LAK on r2SCAN geometries gives an O atom (bonded to 2 In, 1 Ga and 1 Zn; 3.41 Å from the defect) at an O vacancy (charge 0; the missing O was bonded to 3 In and 1 Ga; nearest metals In at 1.7 Å, Ga at 1.8 Å, In at 2.4 Å, In at 2.6 Å and Zn at 3.3 Å) in amorphous InGaZnO4 of low density (5.53 g/cm³) (remark: such values missed their lab check; a learned potential made the glass; the sign means little, as η is near 1) a ¹⁷O quadrupolar coupling constant C_Q of 1.43 MHz.